First-principles data

Task: estimate the optB88-vdW result for a (100) film of PdNiGeSi (about 8 Å thick (on the ordered crystal's own axes), with Pt for the outermost Ge).
Answer: vacuum work function 4.9 eV

Task: estimate the optB88-vdW result for a (11-20) film of WP (about 10 Å thick, with Sb for the outermost P).
Answer: vacuum work function 4.6 eV